Formula; Theory; Remark; Log10 of the rate per molecule in s⁻¹ under 100 Pa of the co-reactant (200 °C); Log10 of the rate per molecule in s⁻¹ under 100 Pa of the co-reactant (300 °C); Log10 of the rate per molecule in s⁻¹ under 100 Pa of the co-reactant (400 °C)
gas-phase reaction Al(iPr)3 + NH3 → Al(iPr)2(NH2) + C3H8; transition-state theory on CCSD(T)//PBE0-D3(BJ); "not checked against measurements; the barrier from the reactants' complex may be much higher"; 0.9; 1.1; 1.2